Simulation summary

Hf2ZrTiN4 [P2/m, No. 10], +2% (001) biaxial strain, out-of-plane dimension fixed
functional: optB88-vdW
mean density of states in a window of roughly ±0.2 eV centred on E_F: 0.383 states/eV per atom

CoNi3Ge2Si2 [Pm, No. 6]
functional: DFT-PBEsol
mean density of states in a window of roughly ±0.2 eV centred on E_F: 0.282 states/eV per atom

ordered Ti0.5Zr0.5C [P63mc, No. 186]
functional: DFT-PBEsol
remark: doubtful
mean density of states in a window of roughly ±0.2 eV centred on E_F: 0.075 states/eV per atom

SiC [P63/mmc, No. 194]
functional: PW91
mean density of states in a window of roughly ±0.2 eV centred on E_F: 0.122 states/eV per atom

Si3C [P-3m1, No. 164], using the Ge3C cell parameters
functional: DFT-PBEsol
mean density of states in a window of roughly ±0.2 eV centred on E_F: 0.263 states/eV per atom

TaMoTe4 [P-6m2, No. 187], (0001) biaxial strain, ε = -1.2%
functional: DFT-PBE
mean density of states in a window of roughly ±0.2 eV centred on E_F: 0.567 states/eV per atom

Fe3CoMn3 [Cm], -0.5% biaxial strain in the (100) plane
functional: DFT-r2SCAN
remark: doubtful
mean density of states in a window of roughly ±0.2 eV centred on E_F: 1.451 states/eV per atom
E_strained − E_unstrained: 0.719 meV atom⁻¹
average in-plane stress (tensile positive): -2.324 GPa

ZrSeTe, two-dimensional crystal, +0.8% in-plane uniaxial strain perpendicular to the shortest lattice vector
functional: DFT-PBEsol
mean density of states in a window of roughly ±0.2 eV centred on E_F: 0.266 states/eV per atom
E_strained − E_unstrained: 0.144 meV atom⁻¹
σ_2D (uniaxial, tensile positive): 0.315 N/m

MgCuO2 [R-3m, No. 166]
functional: DFT-PBEsol
mean density of states in a window of roughly ±0.2 eV centred on E_F: 0.774 states/eV per atom
mean Fermi velocity ⟨v_F⟩: 1.363 10⁵ m/s
spin polarization near the Fermi level: -99.66 %
largest local magnetic moment (spin contribution): 0.597 μB

Sc [R-3m, No. 166], (0001) biaxial strain, ε = +2%
functional: DFT-r2SCAN
mean density of states in a window of roughly ±0.2 eV centred on E_F: 1.783 states/eV per atom
mean Fermi velocity ⟨v_F⟩: 2.302 10⁵ m/s

PtNiCuAl3 [P3m1]
functional: AM05
mean density of states in a window of roughly ±0.2 eV centred on E_F: 0.249 states/eV per atom

Ni [Fm-3m]
functional: DFT (LDA)
mean density of states in a window of roughly ±0.2 eV centred on E_F: 1.616 states/eV per atom
mean Fermi velocity ⟨v_F⟩: 2.949 10⁵ m/s
spin polarization near the Fermi level: -79.25 %
largest local magnetic moment (spin contribution): 0.619 μB
experiment: ordered moment 0.6 μB (fcc, for Ni, 0 K, neutron diffraction)